When a neutral N vacancy (V_N) in CNNbTa (P6₃mc, no. 186) (periodic cell with 32 atoms) is calculated with optB88-vdW, the electronic density of states near the Fermi level (within about 0.4 eV) is 0.317 states/eV per atom.